Calculated properties

gaseous SnMe2(vinyl), name: dimethyl(vinyl)tin by binary-encounter-Bethe (BEB) theory on G0W0 levels//ωB97X-D3(BJ) (remark: not checked against measurements) → total electron impact ionisation cross-section at 8 eV 0.107 Å², total electron impact ionisation cross-section at 10 eV 0.497 Å², total electron impact ionisation cross-section at 12 eV 1.59 Å², total electron impact ionisation cross-section at 15 eV 3.54 Å², total electron impact ionisation cross-section at 20 eV 7.49 Å², total electron impact ionisation cross-section at 30 eV 12.7 Å²